Computed values

Calculations on randomly placed Al vacancies in NiAl in Pm-3m (6.1 per 100 lattice sites, or 12% of the Al sites) with LDA on PBEsol geometries yield a N(EF) of 0.48 states/(eV atom).
Calculations on a free-standing 0.46 nm diameter [100] nanowire of Al3Ti in I4/mmm (D022 structure, 4 atoms per repeat, as Al3Ti) with RPBE on rescaled r2SCAN geometries (remark: functionals differ widely on its moments) yield a N(EF) of 0.940 states/(eV atom).
Calculations on a self-supporting film (orientation (110), thickness 0.63 nm) of RuAl (ruthenium monoaluminide) in Pm-3m, #221 (3 layers of atoms, upper face decorated with ordered fluorine adatoms at an areal density of 7.9 nm⁻²) with PBEsol on rescaled r2SCAN geometries yield a density of states at the Fermi energy per conductor atom of 0.967 states/(eV atom).
With RPBE on rescaled r2SCAN geometries, we obtain for a freestanding NW (wire axis ∥ [100], D = 1.64 nm) of CoSi2 (cobalt disilicide) in Fm-3m, #225 (Co30Si60 per period, 90 atoms in total) (remark: partly reconstructed from the ideal cut) a N(EF) of 0.433 states/(eV atom).